DFT results

| Compound | Symmetry | Case | Method | Remark | Result |
|---|---|---|---|---|---|
| α-quartz SiO2 | P3221 | Be-for-Si substitution (Be_Si), charge -1, spin 1/2, about C1 symmetry, nucleus: Si with 4 O at 1.61 to 1.63 Å, 3.51 Å from the atom with the most spin | PBEsol on HSE06 geometries | - | spin density integrated over the atom's Voronoi cell 0.006 electrons |
| diamond cubic Si | Fd-3m | Au on Si's site next to N on Si's site, charge 0, spin 1, about C3v symmetry, nucleus: Si with 4 Si at 2.35 to 2.36 Å, 7.7 Å from the atom with the most spin, mean of 6 alike | DFT-HSE06 | the ground state is unsure | spin density integrated over the atom's Voronoi cell 0.015 electrons; atomic s spin population ρ_s (PAW sphere) 0.001 electrons; local p-channel spin population (PAW-sphere projection) 0.006 electrons |
| monoclinic HfO2 | P21/c | interstitial Co atom (Co_i), charge +2, spin 1/2, about Ci symmetry, nucleus: Hf with 7 O at 2.02 to 2.27 Å, 3.29 Å from the atom with the most spin, mean of 2 alike | DFT-HSE06 | - | spin density integrated over the atom's Voronoi cell 0.000 electrons |
| 4H-SiC | P63mc | vacancy on the C sublattice next to a vacancy on the C sublattice (V_C–V_C), 4H polytype, charge +1, spin 1/2, on the hexagonal site of C and the quasi-cubic site of C, about Cs symmetry, nucleus: C with 4 Si at 1.88 to 1.89 Å, 4.69 Å from the atom with the most spin, mean of 2 alike | r2SCAN on HSE06 geometries | - | spin density integrated over the atom's Voronoi cell 0.012 electrons |
| beta-Si3N4 | - | Ti-for-Si substitution next to a vacancy on the N sublattice (Ti_Si–V_N), charge 0, spin 1/2, on the N site with 3 Si at a mean 1.73 Å, about Cs symmetry, nucleus: Si with 3 N at 1.75 Å, 2.77 Å from the atom with the most spin | DD-PBE0 on HSE06 geometries | - | spin density integrated over the atom's Voronoi cell 0.091 electrons |